| compound | symmetry | system | functional | remark | result | experimental value |
|---|---|---|---|---|---|---|
| Na<sub>3</sub>In<sub>2</sub>GaO<sub>6</sub> | C2/m | - | DFT (r2SCAN) | - | electron effective mass m* 0.30 m₀ | - |
| BaLuCuSe<sub>3</sub> | Cmcm | - | SG4 | - | calculated electronic band gap 0.8 eV | - |
| ScZrGe<sub>2</sub>As<sub>2</sub> | P4mm | - | DFT (LDA) | - | N(E) within ~0.4 eV of E<sub>F</sub> 0.527 states/eV per atom | - |
| Zr<sub>2</sub>VRh | P4/mmm | using the Ta<sub>2</sub>VRh cell parameters | DFT-PBEsol | without LO-TO splitting | maximum zone-center phonon frequency (no LO-TO splitting) 268 cm-1 | - |
| magnetite (triiron tetraoxide) | - | - | DFT (r2SCAN) | - | N(E) within ~0.4 eV of E<sub>F</sub> 0.474 states/eV per atom; electron spin polarization in an energy window around E<sub>F</sub> -99.89 %; largest on-site spin moment 3.962 μ_B | ordered moment 4 μB (powder, for Fe, 298 K, A (tetrahedral) site, room temperature uncertain) |
| TiPt<sub>2</sub>Se<sub>4</sub>Te<sub>2</sub> | P-3m1 | [11-20] axis strained uniaxially by -1% | HSE06+D3(BJ) | - | cell volume per atom 21 Å³ per atom | - |
| LiYSTe | P3m1 | - | DFT (r2SCAN) | - | ΔH<sub>f</sub> -1.8 eV/atom | - |
| PbHg<sub>5</sub>S<sub>2</sub>Te<sub>4</sub> | P3m1 | - | Hartree-Fock | - | calculated electronic band gap 5.0 eV | - |
| bismuth gallium tungsten oxide BiGaWO₆ | P312, No. 149 | - | PET-OMat-S (machine-learned potential) | - | lowest q = 0 optical phonon frequency ν<sub>opt</sub> (minus sign if imaginary) 57.88 cm-1 | - |
| RuGa<sub>2</sub>Al<sub>6</sub> | P-62m | - | DFT-PBEsol | - | lowest q = 0 optical phonon frequency ν<sub>opt</sub> (minus sign if imaginary) 92.08 cm-1; basal-plane resistivity due to electron-phonon scattering at 300 K 25.58 micro-ohm cm; phonon-limited resistivity along the c axis at 300 K 8.909 micro-ohm cm; electron-phonon coupling strength λ 0.414; electron mean free path at 300 K 9.850 nm | - |
| Ga<sub>4</sub>AlN<sub>5</sub> | R3m | - | r2SCAN+D3(BJ) | - | ΔH<sub>f</sub> -0.9 eV/atom | - |
| TaVN<sub>2</sub> | P321 | - | PET-OMAD-S (machine-learned potential) | - | G<sub>H</sub> 167.4 GPa; isotropic Young's modulus in the Voigt–Reuss–Hill (VRH) scheme 422.5 GPa; elastic modulus C<sub>11</sub> 484.9 GPa; elastic modulus C<sub>12</sub> 227.9 GPa; elastic modulus C<sub>13</sub> 151.1 GPa; elastic modulus C<sub>33</sub> 634.0 GPa | - |